DFT results

amorphous In-Ga-Zn oxide (In:Ga:Zn = 3:1:1), O atom (bonded to 3 In and 1 Zn at 1.93 to 2.26 Å), defect-free, quenched sample 5; LAK on r2SCAN geometries (remark: such values missed their lab check; a learned potential made the glass; the sign means little, as η is near 1); ¹⁷O quadrupole coupling C_Q (eQV_zz/h) -2.56 MHz